Simulation summary

[rVV10] In₂Sc₂Se₅S (space group Cm, monoclinic), on the lattice of Y2In2Se5S: average distance from each atom to its closest neighbor = 2.657 Å, average distance from the Sc site to its 6 nearest neighbors = 2.792 Å
[DFT-r2SCAN] Zr₄Ge₂CN (space group P3̄m1, trigonal), on the lattice of Zr4Sn2CN: average distance from each atom to its closest neighbor = 2.502 Å, average distance from the Ge site to its 12 nearest neighbors = 3.193 Å
[DFT-r2SCAN] InYOSe₂ (space group Aem2, orthorhombic), on the lattice of LaInOSe2: average distance from each atom to its closest neighbor = 2.477 Å, average distance from the Y site to its 4 nearest neighbors = 2.316 Å
[r²SCAN+rVV10] Ag2WS4 (space group I-42m), on the lattice of Ag2WSe4: average distance from each atom to its closest neighbor = 2.326 Å, average distance from the S site to its 3 nearest neighbors = 2.443 Å
[DFT-r2SCAN] Mg₅S₃SeTe (space group Imm2, orthorhombic), +4.5% shear strain between [100] and [010]: average distance from each atom to its closest neighbor = 2.513 Å, minimum first-shell coordination distance d_min of Te = 2.736 Å, distance from tellurium to the furthest atom in its first coordination sphere = 2.736 Å
[DFT-r2SCAN] CsAgO2 (space group C2/c), on the lattice of RbAgO2: average distance from each atom to its closest neighbor = 2.211 Å, average distance from the Cs site to its 6 nearest neighbors = 2.949 Å
[DFT-r2SCAN] LiKMoO4 (space group I-4), on the lattice of LiAgMoO4: average distance from each atom to its closest neighbor = 1.877 Å, average distance from the K site to its 4 nearest neighbors = 2.508 Å
[DFT-HSE06] Cs2MoOF5 (space group I4mm), -3.6% biaxial strain in the (001) plane, other dimensions held: average distance from each atom to its closest neighbor = 2.169 Å, minimum first-shell coordination distance d_min of Mo = 1.688 Å, distance from molybdenum to the furthest atom in its first coordination sphere = 1.688 Å